Calculated properties

mTASK gives BiInAsP (space group R3m) (1 + 1 superlattice) a N(E) within ~0.4 eV of EF of 0.279 states/eV per atom.
HSE06 gives Ag2B (space group #194) a N(E) within ~0.4 eV of EF of 0.281 states/eV per atom.
HSE06 predicts that AgAsEu (space group #194) (remark: doubtful) has a N(E) within ~0.4 eV of EF of 0.039 states/eV per atom.
v2-sregTM predicts that CdSSe2 (space group #12) has a N(E) within ~0.4 eV of EF of 0.100 states/eV per atom.